Calculated properties

| formula | symmetry | theory | bulk modulus [GPa] |
|---|---|---|---|
| RbScZr2O2N2 | P63mc, No. 186 | r2SCAN | 157 |